Simulation summary

According to HSE06, the (010) surface of In4GaTe5 (space group Immm) (12.3 Å film) (remark: doubtful) has an electronic DOS in a window of about ±0.2 eV centered on the Fermi energy of 0.269 states/eV per atom. According to HSE03, Zr$_{2}$Co$_{3}$Al(10$\bar{1}$0) (space group P6$_{3}$/mmc) (4.4 Å film) has an electronic DOS in a window of about ±0.2 eV centered on the Fermi energy of 0.522 states/eV per atom, a spin polarisation near the Fermi level of 38.47 % and a maximum local spin moment of 2.013 Bohr magnetons. According to PBEsol, Ba$_{2}$Pd$_{6}$GaAl(11$\bar{2}$0) (space group R$\bar{3}$) (13.3 Å film) has an electronic DOS in a window of about ±0.2 eV centered on the Fermi energy of 0.430 states/eV per atom. At the r²SCAN+rVV10 level, the (110) surface of Co4AgAl5 (space group P4/mmm) (8.0 Å film) shows an electronic DOS in a window of about ±0.2 eV centered on the Fermi energy of 0.552 states/eV per atom. According to TM, MgScCu$_{2}$(110) (space group Fm$\bar{3}$m) (4.5 Å film) has an electronic DOS in a window of about ±0.2 eV centered on the Fermi energy of 1.052 states/eV per atom. At the HSE06 level, Ti$_{5}$AlSb$_{2}$(101) (space group I4/mcm) (9.2 Å film) shows an electronic DOS in a window of about ±0.2 eV centered on the Fermi energy of 0.575 states/eV per atom. At the PBEsol level, IrRh$_{3}$(111) (space group Pm$\bar{3}$m) (8.8 Å film) (remark: doubtful) shows an electronic DOS in a window of about ±0.2 eV centered on the Fermi energy of 1.361 states/eV per atom. According to PBEsol, MoNi2Si2 (space group P4/mbm) has an electronic DOS in a window of about ±0.2 eV centered on the Fermi energy of 0.154 states/eV per atom, a Hill-averaged shear modulus G$_{H}$ of 119.4 GPa, an aggregate Young's modulus Y (VRH) of 305.7 GPa, a second-order elastic constant C$_{11}$ of 420.9 GPa, a second-order elastic constant C$_{12}$ of 141.7 GPa and a second-order elastic constant C$_{13}$ of 142.5 GPa.